At the ωB97M-V/SMD//B3LYP-D4 level, the aqueous cleavage of the Si-O bond of Si(OH)-O at a corner of the cube Si8O12, whose other corners bear H (a cluster model of SiO2) by H3PO4 (with 3 extra explicit water molecules and 1 M etchant, via an associative route) (remark: this method missed its lab check) shows a Gibbs energy of activation at 25 °C taken as the largest increase from the reactants or any preceding minimum of 81.2 kJ mol⁻¹, a lg(k/s⁻¹) per bond from Eyring theory at 25 °C and c(etchant) = 1 mol/L of -1.4 and a log10 of the bimolecular Eyring rate constant per bond (L mol⁻¹ s⁻¹, 25 °C, dilute limit) of -1.4.

According to PBE0-D3(BJ)//ωB97X-D3(BJ), the reaction GeCl₂(NH₂)(g) + e⁻ → GeCl(NH₂)⁺(g) + Cl(g) + 2e⁻ (remark: not checked against measurements) has a thermochemical reaction threshold ΔE(0 K) of 11.45 eV.

At the PBE0-D3(BJ) level, the gas-phase reaction VO(OEt)3 → VO(OEt)2 + OEt shows an initial-state V-O bond length for the ligand that is lost of 1.756 Å, a total bond order to the leaving ligand (Wiberg-Mayer analysis) of 0.93, a relaxed force constant of the breaking bond of 403 N/m, a net Bader charge on the leaving group in the reactant of -0.49 e and a vertical bond dissociation energy, electronic energy only of 389 kJ mol⁻¹.

According to scalar-relativistic CCSD(T), an isolated B⁰–B⁰ atom pair (lowest-energy electronic solution found, classical scattering integral over the repulsive part of the pair potential, energy as ECM) (remark: not checked against measurements) has a momentum-transfer cross section at 100 eV of 0.972 Å², a momentum-transfer cross section at 300 eV of 0.405 Å², a momentum-transfer cross section at 1000 eV of 0.136 Å² and a momentum-transfer cross section at 3000 eV of 0.0385 Å².

According to LAK on r2SCAN geometries, an H atom (neighbours Ga at 1.68 Å (which has 3 O), Ga at 1.94 Å (4 O); nearest O at 2.46 and 2.60 Å) at an O vacancy holding one H (charge -1; as H on metal; the missing O was bonded to 3 Ga; nearest metals Ga at 1.9 Å, Ga at 1.9 Å, Ga at 2.3 Å, Zn at 3.2 Å and Ga at 3.3 Å) in amorphous gallium zinc oxide with an atomic Ga:Zn ratio of 2:1 (remark: such values missed their lab check, which had only other elements; a learned potential made the glass; metals trap two of the electrons, and in HSE06 such forms are almost never as stable as charge +1) has a ²H quadrupole coupling C_Q (eQV_zz/h) of 0.059 MHz and an EFG tensor asymmetry of 0.17.

At the PBE0-D3(BJ)/SMD//B3LYP-D4 level, Ge–O bond cleavage in Ge(OH)₃-OGe(OH)₃ (a cluster model of GeO₂) by HF₂⁻ in aqueous solution (with 3 extra explicit water molecules and 1 M etchant, via an associative route) (remark: this method missed its lab check) shows a Gibbs energy of activation at 25 °C taken as the largest increase from the reactants or any preceding minimum of 23.7 kJ mol⁻¹ and a lg(k/s⁻¹) per bond from Eyring theory at 25 °C and c(etchant) = 1 mol/L of 8.6.

According to r2SCAN meta-GGA, substitutional Re on the Ga site in indium gallium zinc oxide (R3m) has a distance between Re and its nearest neighbor O in the +1 charge state of 1.93 Å, a magnitude of the Re displacement from its lattice site for defect charge +1 of 0.18 Å, a distance between Re and its nearest neighbor O in the 0 charge state of 2.00 Å and a magnitude of the Re displacement from its lattice site for defect charge 0 of 0.27 Å.

According to r2SCAN + SOC + Boltzmann transport with a constant mean free path, B20 PtAl (after r2SCAN structural relaxation) (remark: the same calculation in r2SCAN missed its lab check) has a Hall carrier density at 295 K from the absolute value of the average Hall coefficient of 0.331 ×10²² cm⁻³ and a Hall mobility per nm of mean free path at 295 K of 4.81 cm²/(V s).

At the r2SCAN meta-GGA level, the triple Shockley stacking fault (9,3) on (0001) in SiC (P63mc) (6H polytype, Zhdanov numbers counted towards the Si face) (remark: not checked against measurements) shows a fault energy per unit area of 5.9 mJ/m².

According to LAK on r2SCAN geometries, a Ga atom (bonded to 6 O at 1.85 to 2.31 Å) in amorphous In-Ga oxide (In:Ga = 1:5) (defect-free, quenched sample 2) (remark: such values missed their lab check; a learned potential made the glass) has a C_Q (e²qQ/h) of ⁷¹Ga of 27.5 MHz.

At the r2SCAN with HSE06 band edges level, substitutional Pt on the Al site in GaAl₇N₈ (Cm) (ordered alloy structure, 2a position with 4 bonds to N averaging 1.90 Å in the host, growth conditions minimizing the defect formation energy, μ − μ(element) = -1.36 eV for Pt and -2.23 eV for Al) (remark: an unsure finite-size correction; not checked against measurements) shows a formation energy in the +3 charge state with the Fermi level at the valence band maximum of 4.44 eV and a formation energy in the -3 charge state with the Fermi level at the valence band maximum of 17.80 eV.

According to DFT-LDA, layered hexagonal Al₀.₆₇Sc₀.₃₃N alloyed with Ga (8.33% of the cation sublattice), flat layers imposed (epitaxially strained to the (0001) plane of the wurtzite phase at 0% biaxial strain, single Al₂₈Sc₁₆Ga₄N₄₈ SQS) (remark: not checked against measurements) has an a-axis length of 3.248 Å and a unit-cell dimension along the c axis of 4.448 Å.